transition-state theory on r2SCAN+rVV10 predicts that a Zr monomer on bare AlN(10-10) (remark: this method missed its lab check on barriers; assumes that the spin changes freely along the path) has a hop frequency per pathway in the second easiest direction at 25 °C of 1.6e-34 s⁻¹, a hop frequency per pathway in the second easiest direction at 100 °C of 4.5e-25 s⁻¹, a hop frequency per pathway in the second easiest direction at 250 °C of 2.7e-14 s⁻¹ and a hop frequency per pathway in the second easiest direction at 400 °C of 2.5e-08 s⁻¹.

transition-state theory on r2SCAN+rVV10 gives a single Mn adatom on Cu(110) under 1.5% of biaxial compression (remark: not checked against measurements) a hop frequency per pathway in the second easiest direction at 25 °C of 1.5e-05 s⁻¹, a hop frequency per pathway in the second easiest direction at 100 °C of 0.048 s⁻¹, a hop frequency per pathway in the second easiest direction at 250 °C of 460 s⁻¹ and a hop frequency per pathway in the second easiest direction at 400 °C of 75000 s⁻¹.

transition-state theory on r2SCAN+rVV10 predicts that an individual H atom on the (110) surface of Al (remark: this method missed its lab check on barriers) has a hop frequency per pathway in the second easiest direction at 25 °C of 1.9e+06 s⁻¹, a hop frequency per pathway in the second easiest direction at 100 °C of 4.1e+07 s⁻¹, a hop frequency per pathway in the second easiest direction at 250 °C of 1.4e+09 s⁻¹ and a hop frequency per pathway in the second easiest direction at 400 °C of 9.8e+09 s⁻¹.

transition-state theory on PBEsol with r2SCAN+rVV10's prefactor predicts that a single Si adatom on W(100) (remark: the same calculation in r2SCAN+rVV10 missed its lab check on barriers) has a hop frequency per pathway in the second easiest direction at 25 °C of 6.7e-25 s⁻¹, a hop frequency per pathway in the second easiest direction at 100 °C of 1.9e-17 s⁻¹, a hop frequency per pathway in the second easiest direction at 250 °C of 6.1e-09 s⁻¹ and a hop frequency per pathway in the second easiest direction at 400 °C of 0.00031 s⁻¹.

transition-state theory on RPBE with rev-vdW-DF2's prefactor predicts that a Ni monomer on bare RuO2(110) (remark: the same calculation in r2SCAN+rVV10 missed its lab check on barriers; the slab's magnetism may be an artefact) has a hop frequency per pathway in the second easiest direction at 25 °C of 2.4e-09 s⁻¹, a hop frequency per pathway in the second easiest direction at 100 °C of 6.1e-05 s⁻¹, a hop frequency per pathway in the second easiest direction at 250 °C of 6.6 s⁻¹ and a hop frequency per pathway in the second easiest direction at 400 °C of 4100 s⁻¹.

transition-state theory on RPBE with PBEsol's prefactor gives a single F adatom on Ir(110) (remark: the same calculation in r2SCAN+rVV10 missed its lab check on barriers) a hop frequency per pathway in the second easiest direction at 25 °C of 1.7e+06 s⁻¹, a hop frequency per pathway in the second easiest direction at 100 °C of 2.8e+07 s⁻¹, a hop frequency per pathway in the second easiest direction at 250 °C of 7e+08 s⁻¹ and a hop frequency per pathway in the second easiest direction at 400 °C of 4.2e+09 s⁻¹.